First-principles data

Ti3Cu2P4 in P-3m1 by r²SCAN → formation energy from the elements -0.89 eV/atom